DFT results

orthorhombic Zn4Se3Te (Pmm2, orthorhombic); PBEsol; Debye temperature from elastic wave velocities 259.0 K
trigonal HgSiNBi (P3m1, trigonal); optB88-vdW; Debye temperature from elastic wave velocities 126.5 K
B2 RuAl (Pm-3m, cubic); PBE; Debye temperature from elastic wave velocities 514.2 K
tetragonal ScH2F (P4/mmm, tetragonal); PBE; Debye temperature from elastic wave velocities 518.3 K
rhombohedral Ge9Si (R3m, rhombohedral); PET-OMat-S (machine-learned potential); Debye temperature from elastic wave velocities 347.5 K
K2NaAlAs2 (Ibam); PBE; Debye temperature from elastic wave velocities 248.6 K
GaB2N2P (P3m1), on the lattice of AlB2N2P; PBEsol; Debye temperature from elastic wave velocities 867.2 K
CaAl2ZrO6 (P4/mmm); PBEsol; Debye temperature from elastic wave velocities 834.7 K
β-Co; PBEsol; Debye temperature from elastic wave velocities 546.1 K [measured: Debye temperature 410 K (cubic)]
rhombohedral PbBi2TiO6 (R3, rhombohedral); r2SCAN; Debye temperature from elastic wave velocities 163.0 K
MnFePtPd (Pmmm); SevenNet-l3i5 (machine-learned potential); Debye temperature from elastic wave velocities 269.0 K
Al2AsSb (R3m); r2SCAN; Debye temperature from elastic wave velocities 341.5 K
hexagonal NaCaP (P-62m, hexagonal); PBEsol; Debye temperature from elastic wave velocities 440.7 K
monoclinic B6P5As (Cm, monoclinic); PET-OMAD-S (machine-learned potential); Debye temperature from elastic wave velocities 875.7 K
SbPbPO6 (P312); PBE; Debye temperature from elastic wave velocities 396.9 K
trigonal Mg4SSeTe2 (P3m1, trigonal); PBE; Debye temperature from elastic wave velocities 222.8 K